Simulation summary

SiTe (silicon monotelluride) (Cmc2$_{1}$) / r2SCAN+rVV10 / calculated E$_{g}$ (direct) 0.73 eV
KLi$_{4}$Mg$_{2}$Bi$_{2}$Sb (R3m) / HSE06+D3 / calculated E$_{g}$ (direct) 1.75 eV / mass density 4.81 g/cm3 / formation energy ΔE$_{cp}$ relative to the most competing phases 40 meV/atom
LuAuSi (F-43m) / HSE06 hybrid DFT / calculated E$_{g}$ (direct) 1.38 eV
PtS2 (P-3m1) / HSE06+D3 / calculated E$_{g}$ (direct) 1.42 eV / calculated SOC-corrected band gap 0.78 eV / mass density 8.42 g/cm3 / formation energy ΔE$_{cp}$ relative to the most competing phases -47 meV/atom [expt.: band gap 0.95 eV (layer-type structure), density 7.85 g/cm³ (hexagonal, 298 K)]
LaIn$_{3}$S$_{6}$ (P2$_{1}$/m) / HSE06 hybrid DFT / calculated E$_{g}$ (direct) 2.02 eV / mass density 4.99 g/cm3 / formation energy ΔE$_{cp}$ relative to the most competing phases 44 meV/atom [expt.: LaIn3S6 (orthorhombic, Pbam): density 4.1 g/cm³ (directly measured density)]
Na5NiO4 (Pbca) / r2SCAN+U / calculated E$_{g}$ (direct) 2.15 eV
Na$_{2}$ZnPbSn$_{4}$ (Cc) / HSE06 hybrid DFT / calculated E$_{g}$ (direct) 0.60 eV
CdZn3BiSb7 (P21) / HSE06 hybrid DFT / calculated E$_{g}$ (direct) 1.04 eV
Mg$_{2}$InPN$_{4}$ (Pmn2$_{1}$) / HSE06 hybrid DFT / calculated E$_{g}$ (direct) 3.29 eV / mass density 4.39 g/cm3 / formation energy ΔE$_{cp}$ relative to the most competing phases 26 meV/atom
BSF (P63mc) / r2SCAN+rVV10 / calculated E$_{g}$ (direct) 5.03 eV
BaY$_{2}$Au$_{2}$ZnSb$_{4}$ (I-42d) / HSE06 hybrid DFT / calculated E$_{g}$ (direct) 0.17 eV
AlTa$_{3}$O$_{3}$N$_{4}$ (Amm2) / HSE06 hybrid DFT / calculated E$_{g}$ (direct) 2.54 eV / calculated SOC-corrected band gap 2.54 eV
ZnH$_{2}$ (zinc hydride) (P4$_{2}$/mnm) / HSE06 hybrid DFT / calculated E$_{g}$ (direct) 3.21 eV
SnS (tin monosulfide) (R3m) / HSE06 hybrid DFT / calculated E$_{g}$ (direct) 0.28 eV [expt.: SnS (orthorhombic, Pnma): smallest direct gap 1.3 eV (approximate)]
(NO)(PF$_{6}$) (nitrosonium hexafluorophosphate) (R3) / HSE06 hybrid DFT / calculated E$_{g}$ (direct) 4.27 eV
BaCaTaN3 (Cc) / r2SCANh / calculated E$_{g}$ (direct) 3.45 eV / mass density 5.90 g/cm3 / formation energy ΔE$_{cp}$ relative to the most competing phases 34 meV/atom
SnSiO$_{4}$ (I4$_{1}$/amd) / r2SCAN meta-GGA / calculated E$_{g}$ (direct) 3.16 eV
La$_{3}$AlO$_{6}$ (Cmc2$_{1}$) / HSE06 hybrid DFT / calculated E$_{g}$ (direct) 5.85 eV
LiAg$_{3}$Si$_{2}$O$_{6}$ (P2$_{1}$) / HSE06 hybrid DFT / calculated E$_{g}$ (direct) 2.79 eV
HfTiSn$_{2}$O$_{6}$ (R3m) / HSE06 hybrid DFT / calculated E$_{g}$ (direct) 3.25 eV
LiBa$_{3}$GaP$_{2}$H$_{2}$S (Pmm2) / r2SCAN meta-GGA / calculated E$_{g}$ (direct) 1.21 eV
Mg$_{4}$V$_{6}$N$_{12}$Te (I-43m) / HSE06 hybrid DFT / calculated E$_{g}$ (direct) 2.29 eV
Al$_{2}$WN$_{4}$ (I-42d) / HSE06 hybrid DFT / calculated E$_{g}$ (direct) 3.43 eV
SiB$_{6}$As (P-1) / HSE06 hybrid DFT / calculated E$_{g}$ (direct) 3.60 eV